Calculated properties

| formula | space group | case | theory | remark | result |
|---|---|---|---|---|---|
| m-hafnium oxide | - | zirconium substituting for hafnium next to a missing oxygen atom (ZrHf–VO), charge state +1, total spin 1/2, O site with CN = 3 (avg. O–Hf 2.08 Å), point group ≈ C1 | HSE | - | sum of Hf atomic spin populations 0.37 electrons; sum of O atomic spin populations 0.34 electrons; sum of Zr atomic spin populations 0.29 electrons |
| non-crystalline In-Ga oxide of metal composition In:Ga = 1:1 | - | O atom (bonded to 1 In and 2 Ga; 1.81 Å from the defect) at an O vacancy (charge 0; the missing O was bonded to 1 In and 2 Ga; nearest metals Ga at 1.4 Å, In at 1.9 Å, Ga at 2.2 Å, In at 3.6 Å and Ga at 3.7 Å) | r²SCAN | such values missed their lab check; a learned potential made the glass | C_Q (e²qQ/h) of ¹⁷O 4.90 MHz; quadrupolar asymmetry 0.57 |
| Ni2Si | Pnma | free-standing 0.47 nm diameter [100] nanowire, 8 atoms per repeat, as Ni5Si3, 300 K, current along the wire | RPBE on rescaled r2SCAN geometries | not checked against measurements; functionals differ widely on its moments | ballistic conductance Gb with EF shifted by -0.2 eV 2.14 G₀; ballistic conductance Gb with EF shifted by -0.1 eV 1.72 G₀; ballistic conductance Gb with EF shifted by +0.1 eV 1.71 G₀; ballistic conductance Gb with EF shifted by +0.2 eV 1.88 G₀ |
| wurtzite aluminum nitride | - | zirconium substituting for aluminum next to a nitrogen interstitial (Zr_Al–N_i), charge 0, atom: Zr with 6 N at 2.05 to 2.83 Å, part of the defect | r²SCAN | - | Zr Bader charge q (ground state) 2.25 e |
| 4H-silicon carbide | - | scandium substituting for silicon next to vanadium substituting for silicon, kk configuration on the Si sublattice in 4H, -1 charge state, total spin 1/2, near-C1 symmetry | HSE | - | sum of C atomic spin populations -0.08 electrons; sum of Sc atomic spin populations -0.01 electrons; sum of Si atomic spin populations 0.06 electrons; sum of V atomic spin populations 1.02 electrons |
| hydroxylated bixbyite In2O3(111), with 3.4 bridging OH per nm² | - | surface In atom (bonded to 5 O, and to F of the adsorbate; 1.7 Å below the adsorbate-free surface's top heavy atom) beside reacted HF (split into F (on In) and H (on O)), coverage 0.56 per nm² | PBEsol ΔSCF on r2SCAN+rVV10 geometries | its lab check passed, but had no case like this; its calibration, in a metal, may not carry over; other products may be lower | In 3d5/2 BE (vs. E_vac of the adsorbate-free surface, one-point calibration to experiment) 448.60 eV |
| P on Si's site near the interface of SiO2 on Si0.75Ge0.25(001) strained to Si | - | 1.1 Å from interface 1 in a-SiO2, coordinated by 4 O | HSE | one site in one model | net magnetic moment (spin only) in charge state 0 1 Bohr magnetons; shortest interatomic distance from the P atom to a bonded neighbour, O, charge state 0 1.609 Å; IAO charge of the P atom, charge state 0 1.33 e; Hirshfeld spin population of the most spin-polarized atom, Ge, charge state 0 0.42 Bohr magnetons |
| amorphous In-Ga-Zn oxide (In:Ga:Zn = 5:1:6) | - | Zn atom (bonded to 4 O; 3.74 Å from the defect) at two interstitial H from a split H2 (charge 0; as one H on metal and a hydroxyl; the metals nearest to either H are Zn at 1.7 Å, Zn at 1.8 Å, In at 2.7 Å, Zn at 2.7 Å and Zn at 2.7 Å) | HSE06 on r2SCAN geometries | such values missed their lab check; a learned potential made the glass | ⁶⁷Zn quadrupole coupling constant (C_Q) 18.7 MHz |